r2SCAN predicts that tetragonal HgCd$_{4}$Se$_{5}$ in I-4m2 (+2% (100) biaxial strain) has a lattice parameter c of 31.25 angstrom, a theoretical density of 5.851 g/cc, a mean distance to the closest neighbouring atom of 2.675 angstrom, a distance from cadmium to the closest atom in its first coordination shell of 2.669 angstrom, a largest Cd–ligand distance in the first coordination shell of 2.685 angstrom and a strain along the (100) plane normal of -1.940 %.
WC gives orthorhombic Ni$_{2}$GeSi in Pmc2$_{1}$ (under biaxial strain of +3% in the (001) plane, other dimensions fixed) a calculated band gap of 0.00 eV.
PBE gives Li2SnPbI6 in P4/mmm an atomic volume of 50.2 Å³/atom.
r2SCAN gives orthorhombic PbCdAs$_{2}$ in Aem2 a ΔH$_{f}$ of -0.05 eV atom⁻¹.
rev-vdW-DF2 gives a freestanding sheet of Pb$_{3}$CdO$_{4}$ (strained +0.8% along both in-plane axes) (remark: doubtful) an E$_{vac}$ − E$_{CBM}$ of 2.89 eV.
PBEsol predicts that CaTiO2S in P4/mmm has an atomic volume of 14.5 Å³/atom.
PET-MAD-S 1.6 (machine-learned potential) predicts that trigonal InGa$_{3}$N$_{4}$ in P3m1 has an atomic volume of 12.4 Å³/atom.
MACE-MPA-0 (machine-learned potential) gives rhombohedral Ni$_{2}$TiSrSb$_{2}$ in R3m a ΔH$_{f}$ of -0.62 eV atom⁻¹.
r2SCAN+rVV10 gives orthorhombic AlBAs$_{2}$ in Cmm2 a calculated band gap of 0.00 eV.
r2SCAN+rVV10 gives rhombohedral ScGeSbTe$_{4}$ in R3m (+1% (0001) biaxial strain) an a-axis length of 4.214 angstrom, a lattice parameter c of 41.52 angstrom, a theoretical density of 5.850 g/cc, a mean distance to the closest neighbouring atom of 2.905 angstrom, a distance from antimony to the closest atom in its first coordination shell of 2.952 angstrom and a largest Sb–ligand distance in the first coordination shell of 3.275 angstrom.
MACE-MPA-0 (machine-learned potential) predicts that cobalt pentlandite (Co$_{9}$S$_{8}$) (-0.75% (110) biaxial strain) has a strain energy of 1.153 meV/atom and a direction-averaged in-plane stress σ$_{ip}$ (positive for tension) of -1.785 GPa.
GFN1-xTB (tight binding) gives In2Al3NP4 in Cm (+2% biaxial strain in the (010) plane) a strain energy of 6.344 meV/atom and a direction-averaged in-plane stress σ$_{ip}$ (positive for tension) of 2.389 GPa.
PBEsol predicts that rhombohedral Co$_{8}$TaTi$_{3}$ in R3m has a ΔH$_{f}$ of -0.33 eV atom⁻¹.
PBE predicts that α-Si$_{3}$N$_{4}$ (+2.4% (10-10) biaxial strain) has a CBM effective mass of 0.40 m_0. When Si3N4 (amorphous) is measured, the electron mass is 0.5 m_e (film, approximate value).
PBEsol gives Cd3MgZn2O6 in P31m (remark: without LO-TO splitting) a maximum zone-center phonon frequency (no LO-TO splitting) of 542 cm-1.
MACE-MPA-0 (machine-learned potential) predicts that Hf2Zr3O10 in I4/mmm (+1% biaxial strain in the (001) plane) has an atomic volume of 11.4 Å³/atom.